Computed values

When Pd$_5$B$_2$ in No. 15 is calculated with DFT (r2SCAN), the calculated band gap is 0.00 eV. As measured, it has a band gap of 0 eV (metallic, no gap).
When PbCdGeS$_4$ in No. 82 is calculated with r²SCAN+rVV10, the magnetic moment is 0.00 μB/atom.